Computed values

DFT-PBEsol predicts that SrZrSe2 (space group P63/mmc) has an E_form of -1.53 eV atom⁻¹.

DFT (LDA) gives MgAlPSe (space group R3m) an E_form of -0.85 eV atom⁻¹.

PET-OMAD-S (machine-learned potential) gives W2NbAl (space group P42/mmc) an E_form of -0.10 eV atom⁻¹.

BEEF-vdW predicts that InAu2ZnGa (space group P3m1) has an E_form of -0.14 eV atom⁻¹.